At the r²SCAN+U level, rhombohedral NaIn2PuBr6 in R3 shows a NN Pu–Br separation of 2.87 Å, a NN Na–Br separation of 2.92 Å and a NN In–Br separation of 3.29 Å.
According to r²SCAN, monoclinic LaCu2In2 in C2/m has a bare plasma frequency ωpl of 4.30 eV, an rms band velocity at the Fermi level of 5.44 ×10⁵ m/s, a figure of merit ρ0λ of 15.7 ×10⁻¹⁶ Ω m², an ωp,min of 3.93 eV, an ωp,max of 4.52 eV and a figure of merit ρλ along the optimal transport axis of 14.8 ×10⁻¹⁶ Ω m².
At the r²SCAN+rVV10 level, MgCd2I6 in C2/m shows a Cd 4d electron count per atom (filled states) of 10, a mean energy of the filled cadmium 4d states measured from the valence band edge of -7.75 eV, an I 5p electron count per atom (filled states) of 5.6 and a mean energy of the filled iodine 5p states measured from the valence band edge of -1.54 eV.
According to r²SCAN+rVV10, triclinic C16H17NO3S in P-1 has an energy above the convex hull of 164 meV/atom, a crystal binding energy relative to isolated atoms of 4.93 eV atom⁻¹ and a D_calc of 1.42 g/cm³.